Computed values

* LiLu2CuSe4 (Pm), carriers: holes: HSE06 with spin-orbit coupling where it matters, at 300 K HSE06 density-of-states hole mass mdh 0.55 m₀
* Ba2MgSe3 (Pnma), (101) face: r2SCAN+rVV10 surface energy γ 0.62 J m⁻²
* AgFeSe2 (Ibam): HSE06 calculated bandgap energy 1.76 eV; vs expt.: AgFeSe2 (phase not stated): band gap = 0.23 eV
* SrInGe4N7 (P63mc): r2SCAN electronic part of the relative permittivity at the r²SCAN level 5.44